- Al2 Au2 Ba1 (space group I4/mmm, No. 139): DFT-r2SCAN field gradient Vzz (Ba) -5.62 ×10²¹ V/m², field gradient's asymmetry (Ba) 0.00, quadrupole coupling size (Ba) 32.1 MHz, highest NQR line (Ba) 16.0 MHz, field gradient Vzz (Al) 0.71 ×10²¹ V/m², field gradient's asymmetry (Al) 0.00
- In14 S26 Sn5 (space group Cm, No. 8): DFT-r2SCAN mean Bader charge (In) 1.42 e, mean Bader charge (Sn) 1.13 e, mean Bader charge (S) -0.98 e
- ordered Cs0.5Li0.5OsO4 (space group C2/m, No. 12): DFT-r2SCAN energy above hull 26 meV/atom, cohesive energy 4.80 eV/atom, density 5.00 g/cm³, formation energy with spin-orbit coupling -1.363 eV/atom
- C1 O1 Sn2 Ti4 (space group P-3m1, No. 164): DFT-r2SCAN permittivity at 633 nm (ε1) -0.51, permittivity at 633 nm (ε2) 16